First-principles data

cubic Ti7Te (Fm-3m, cubic) by rSCAN => volume per atom 17.3 Å³ per atom
orthorhombic ordered BeAg2Si0.5Ge0.5Se4 (Amm2, orthorhombic) by MS1 => volume per atom 22.7 Å³ per atom